Aurivillius-phase SrBi2Ta2O9 (Cmc21), Gd on Ta's site | HSE06 (remark: a further charge may be stable) | most positive stable charge: 0.00 e | lowest stable defect charge state: -2 e
gallium monophosphide (GaP), Mn replacing Ga | DD-RSH-CAM (remark: this method missed its lab check) | most positive stable charge: 0.00 e | lowest stable defect charge state: -1 e
ordered Sc0.125Al0.875N (Cm), B replacing Sc, ordered alloy | r2SCAN with HSE06 band edges | most positive stable charge: 1 e | lowest stable defect charge state: 0.00 e
zircon (ZrSiO4), Cl at an interstitial site | r2SCAN with HSE06 band edges (remark: a lower state may be missing; a further charge may be stable) | most positive stable charge: 4 e
MgZn3Se4 (P-43m), I on Se's site, an ordered alloy | DD-RSH-CAM (remark: this method missed its lab check) | most positive stable charge: 1 e | lowest stable defect charge state: 0.00 e
ordered Ga0.5Al0.5Sb (P-4m2), Li replacing Al, ordered alloy | HSE06 (remark: a further charge may be stable) | most positive stable charge: 0.00 e | lowest stable defect charge state: -2 e
Mg3CdTe4 (P-43m), interstitial W, an ordered alloy | r2SCAN+rVV10 with HSE06 band edges (remark: a lower state may be missing; a further charge may be stable) | most positive stable charge: 3 e | lowest stable defect charge state: 0.00 e
ordered In0.25Al0.75As (P-43m), Nb replacing In, ordered alloy | HSE06 (remark: a charge may not be stable) | most positive stable charge: 2 e | lowest stable defect charge state: -1 e